Crystal  Space group  Case  Functional  Remark  Result
clean AlN(10-10)  -  gain peak (mostly the N-H stretch of NH bonded to three Al) in the infrared difference spectrum (after less before, reacting groups only, field normal to the surface, 20 cm-1 line width) of the step N2H4(g) → N2H3* + H* (at two bonded surface atoms (bare Al and bare N)), computational cell 1.2 nm² in area  r²SCAN+rVV10  not checked against measurements; the product may have lower forms  increase in infrared intensity per cell (equivalent single line of the same height) 3.3 km/mol
gaseous SeO2(OH)  -  name: hydroxodioxoselenium  ωB97X-D3(BJ)  -  energy of zero-point vibrations 0.535 eV; lowest harmonic vibrational frequency 243 1/cm; harmonic wavenumber of the highest-frequency mode 3792 1/cm
SrNiSn3  I4mm  r2SCAN structure  LAK + Boltzmann transport with a constant mean free path  the same calculation in r2SCAN missed its lab check  apparent carrier concentration from the magnitude of the mean Hall coefficient at 295 K 4.95 ×10²² cm⁻³; μ_H/λ at 295 K (mean free path λ in nm) 0.627 cm²/(V s)
clean Ru(0001) surface  -  surface Ru atom (bonded to 9 Ru, and to O of the adsorbate; 0.1 Å above the adsorbate-free surface's top heavy atom) beside intact adsorbed SiMe3(OEt), areal coverage of 0.99 per square nanometer  RPBE ΔSCF on r²SCAN+rVV10 geometries  its lab check passed, but had no case like this; at best metastable, as a reacted form is lower  binding energy of the Ru 3d5/2 photoemission line (zero at the Fermi level, calibrated using one measured line) 279.74 eV; binding energy offset of the ruthenium 3d5/2 photoemission peak from the substrate's own peak -0.25 eV